* Sr5Sb2O2 [Ima2, no. 46]: r2SCAN+rVV10 mean Bader atomic volume of strontium 20.7 Å³, mean Bader atomic volume of antimony 58.7 Å³, mean Bader atomic volume of oxygen 20.7 Å³
* YUCl6 [R-3, no. 148]: r2SCAN+U U magnetic moment 2.72 μB
* Li3Pa2PuSe6 [C2/m, no. 12]: r2SCAN meta-GGA number of electrons in occupied 4p states per Se atom 4.6, barycentre of the filled part of the Se 4p band referenced to the valence band edge Ev -3.68 eV
* PSeCl [C2/m, no. 12]: HSE06 hybrid DFT calculated bandgap energy 2.64 eV
* BaSm2S4 [Pnma, no. 62]: r2SCAN+rVV10 mean Bader charge on barium atoms 1.49 e, mean Bader charge on samarium atoms 1.96 e, mean Bader charge on sulfur atoms -1.35 e
* Na3(NO3)(SO4)·H2O [P21/m]: r2SCAN+rVV10 hole effective mass along [100] 18 m0, hole effective mass along the b axis 22 m0
* TlMgNpBr6 [P-31c, no. 163]: HSE06 hybrid DFT calculated Eg (direct) 3.82 eV
* Ca2PtP2 [C2/m]: r2SCAN meta-GGA mean Bader atomic volume of calcium 13.7 Å³, mean Bader atomic volume of platinum 25.8 Å³, mean Bader atomic volume of phosphorus 26.1 Å³